Computed values

crystal & system & theory & remark & energy change of the reaction (products minus reactants) [eV] \\
\hline
a Ga dangling bond (backed by three N) near the interface of SiO2 on the polar faces of GaN & 0.7 Å into the GaN from interface 1, the Ga face, (0001), of GaN against SiO2, total charge 0, reaction: Ga• + H2S → Ga-SH + H & HSE06 & one path at one site in one model; the dangling bond's spin starts on another atom; the released atom ends up bonded, not free; not checked against measurements & 0.61 \\
regular Si-O bond near the Si$_4$O$_5$N$_2$/Si(001) interface & 1.4 Å into the amorphous Si4O5N2 from interface 1, total charge 0, reaction: among the atoms of Si-O + H2, a step that breaks H-H and forms Si-H and O-H & RPBE & one path at one site in one model; the products have a lower arrangement; not checked against measurements & 1.87 \\
Si₂Ge≡Si• centre near the interface of SiO$_2$ on Si$_{0.75}$Ge$_{0.25}$(110) pseudomorphically strained to Si & 0.8 Å into the Si0.75Ge0.25 from interface 2, total charge 0, reaction: Si-H → bare Si + H in a nearby bond & HISS & one path at one site in one model; the products have a lower arrangement; the same calculation in HSE06 missed its lab check & 2.25 \\
regular Si-O bond near the interface of SiO2 on relaxed Si0.25Ge0.75(001) & 2.1 Å into the amorphous SiO2 from interface 1, total charge 0, reaction: among the atoms of Si-O + H2, a step that breaks Si-O and H-H and forms Si-H and O-H & r2SCAN+rVV10 & one path at one site in one model; not checked against measurements & 1.91 \\
an N vacancy near the interface of Al2SiO5 on GaN(0001) & 6.2 Å into the GaN from interface 2, the N face, (000-1), of GaN against Al2SiO5, total charge +1, reaction: the N vacancy + H2 → 2 H on its cations & r2SCAN & one path at one site in one model; the H2 is bound to the site; the start was held apart, and is no minimum; not checked against measurements & -1.97 \\
an O vacancy near the interface of Al2O3 on As-terminated GaAs(001) & 1.8 Å into the amorphous Al2O3 from interface 1, the upper As-terminated (001) face of GaAs against Al2O3, total charge 0, reaction: the O vacancy + H2 → 2 H on its cations & r2SCAN+rVV10 & one path at one site in one model; not checked against measurements & -0.54 \\
Si dangling bond bonded to three C atoms near the interface between nitrided SiO$_2$ and the polar faces of 4H-SiC & 0.7 Å into the 4H-SiC from interface 1, the Si face, (0001), of 4H-SiC against nitrided SiO2, total charge 0, reaction: Si• + H2S → Si-SH + H & RPBE & one path at one site in one model; the bonds that change differ from those named; the end was held apart, and is no minimum; not checked against measurements & 0.38 \\
a Ge dangling bond (backed by two Si and one Ge) near the interface of SiO2 on relaxed Si0.5Ge0.5(001) & 0.5 Å into the Si0.5Ge0.5 from interface 2, total charge 0, reaction: Ge-H → bare Ge + H in a nearby bond & HSE06 & one path at one site in one model; the products have a lower arrangement; this method missed its lab check & 1.95 \\
In dangling-bond defect (two In–As back bonds, one In–O) in the interfacial region of HfO$_2$ on In-terminated InAs(001) & 0.3 Å into the InAs from interface 1, the upper cation-terminated (001) face of InAs against HfO2, total charge 0, reaction: among the atoms of In• + HF, a step that breaks As-In and F-H and forms As-H & r2SCAN+rVV10 & one path at one site in one model; not checked against measurements & -0.38 \\
an O vacancy near the interface of amorphous Y2O3 on amorphous SiO2 & 1.3 Å into the amorphous Y2O3 from interface 1, total charge 0, reaction: among the atoms of the O vacancy + H2, a step that breaks Y-O, Y-H, Y-O and Y-H and forms Y-H, Y-O, Y-H and Y-H & r2SCAN & one path at one site in one model; an end point may not be fully relaxed; the path dips below its end; not checked against measurements & 0.08 \\
O vacancy close to the interface of a HfO$_2$/SiO$_2$ gate stack on Si$_{0.5}$Ge$_{0.5}$(001) biaxially strained to match Si & 0.3 Å into the Si0.5Ge0.5 from interface 1, the upper (001) face of Si0.5Ge0.5 against SiO2, total charge 0, reaction: Si-Si + HF → Si-F + H-Si & RPBE & one path at one site in one model; an end point may not be fully relaxed; the path dips below its start; not checked against measurements & -0.76 \\
V_O near the interface of orthorhombic Hf$_{0.5}$Zr$_{0.5}$O$_2$ with its (100) face on amorphous Al$_2$O$_3$ & 5.9 Å into the orthorhombic Hf0.5Zr0.5O2 from interface 1, total charge 0, reaction: among the atoms of the O vacancy + H2, a step that breaks Zr-H and Hf-H and forms Hf-H & r2SCAN & one path at one site in one model; the start was held apart, and is no minimum; not checked against measurements & -0.84 \\
O vacancy close to the Si(001)/HfO$_2$ interface & 6.5 Å into the amorphous HfO2 from interface 1, the upper (001) face of Si against HfO2, total charge 0, reaction: the O vacancy + H2 → 2 H on its cations & HSE06 & one path at one site in one model; the start was held apart, and is no minimum; the H2 is bound to the site; not checked against measurements & -2.01 \\
regular O atom near the interface of amorphous SiO2 on rutile SnO2(101) & 3.7 Å into the amorphous SiO2 from interface 1, total charge +1, reaction: O-H → H on another O, sought towards the channel's middle & HSE06 & one path at one site in one model; the reactants have a lower arrangement; not checked against measurements & -0.60 \\
O vacancy near the interface of a SiO$_2$ layer on the polar faces of Al$_{0.25}$Ga$_{0.75}$N & 3.0 Å into the amorphous SiO2 from interface 1, the metal face, (0001), of Al0.25Ga0.75N against SiO2, total charge 0, reaction: Si-Si + H2O → Si-OH + H-Si & HISS & one path at one site in one model; the molecule starts bonded to another atom; may include a change elsewhere in the stack; not checked against measurements & 0.70 \\
regular Al-O bond near the interface of amorphous Al$_2$O$_3$ on monolayer MoS$_2$ & 2.1 Å into the amorphous Al2O3 from interface 1, total charge 0, reaction: among the atoms of Al-O + HF, a step that breaks Al-O, Al-O, Al-O and O-H and forms Al-O, Al-O and O-H & r2SCAN+rVV10 & one path at one site in one model; may include a change elsewhere in the stack; not checked against measurements & -0.30 \\
O vacancy close to the Si(001)/HfSiO$_4$ interface & 2.7 Å into the amorphous HfSiO4 from interface 1, the upper (001) face of Si against HfSiO4, total charge 0, reaction: the O vacancy + H2 → 2 H on its cations & HISS & one path at one site in one model; an end point may not be fully relaxed; the path dips below its end; the end differs between HSE06 and r2SCAN; not checked against measurements & -0.93 \\